First-principles data

Formula & Space group & Case & Method & Surface energy [J/m²] \\
\hline
Al3 Co2 & I4/mmm & (001) slab & r2SCAN meta-GGA & 1.6 \\
half-Heusler MgPdSb & F-43m & (211) slab & r2SCAN meta-GGA & 1.0 \\
B1 La1 O3 & Pnma & (101) slab & r²SCAN+rVV10 & 1.0 \\
La2SnO5 & C2/c & (10-1) surface & r²SCAN+rVV10 & 0.9 \\
Sc4CS2 & Cmmm & (110) surface & r2SCAN meta-GGA & 1.2 \\